Computed values

| Formula | Space group | System | Functional | Remark | Result |
|---|---|---|---|---|---|
| Sr2Pt2Si3Ge3 | C2 | - | SevenNet-l3i5 (machine-learned potential) | - | volume 20 Å³/atom |
| Cs2TiBr5I | I4mm | +0.5% (110) biaxial strain | HSE06 | - | theoretical smallest direct gap 2.398 eV |
| TiRuRh2 | P4/mmm | - | LDA | - | formation energy -0.5 eV/atom |
| TiFeCoGa | F-43m | - | vdW-DF2 | - | density of states within about 0.2 eV of the Fermi level 0.239 states/eV per atom; mean Fermi velocity 2.000 10⁵ m/s |
| CaPdBr5 | C2/c | - | SevenNet-0 (machine-learned potential) | without LO-TO splitting | highest zone-center phonon 220 cm-1 |
| V2In | I4/mmm | uniaxial strain ε = +3% along [001] | r2SCAN+rVV10 | - | resistivity times mean free path, ρλ (in the basal plane) 8.931 10⁻¹⁶ Ω m²; resistivity times mean free path, ρλ (along c) 56.70 10⁻¹⁶ Ω m²; energy relative to the unstrained cell 7.146 meV/atom; uniaxial stress, positive in tension 4.760 GPa |
| HfNi2Si2 | I4/mmm | - | r2SCAN+rVV10 | - | volume 13 Å³/atom |
| TaAu | Cmcm | - | HSE12s | - | volume 17 Å³/atom |
| RuAl5 | P2/m | - | PET-OMat-S (machine-learned potential) | - | lowest optical phonon at the zone centre (negative if imaginary) 124.5 cm⁻¹ |
| CsBrF2 | Pnnm | +1.5% biaxial strain in the (010) plane | r2SCAN+SOC | - | theoretical smallest direct gap 3.938 eV |
| CsAlSe2 | C2/c | - | optB88-vdW | - | theoretical band gap 2.7 eV |
| LaYCo2 | Amm2 | - | r²SCAN | - | volume 22 Å³/atom |